clean (001)-oriented C54 TiSi2 surface, N atom (in C2H6N; bonded to 2 C, and to Ti of the surface) of reacted ZrCp(NMe2)3 (split into C9H17N2Zr (on Si and Ti) and C2H6N (on Ti)), coverage 0.64 per nm² / r2SCAN+rVV10 (remark: the thin slab distorts; the surface is metastable, as it has a lower form; other products may be lower) / N-C bond distance 1.46 Å / nitrogen–titanium bond distance to the surface 2.01 Å / vertical offset Δz from the highest non-H atom of the pre-adsorption surface 2.2 Å